Q: What does HSE06 give for ScPd5Zn4(110) [P4/mmm] (film thickness 9.0 Å) (remark: doubtful: it includes the strain energy of another functional's geometry)?
A: The surface energy is 1.1 J/m2.